Simulation summary

Crystal  Symmetry  Method  Remark  Piezoelectric tensor component e14 [C/m2]  Piezoelectric tensor component e36 [C/m2]
MgHg2CdS4  I-42m  r²SCAN+rVV10 and r²SCAN  signs depend on the cell's orientation  0.60  0.45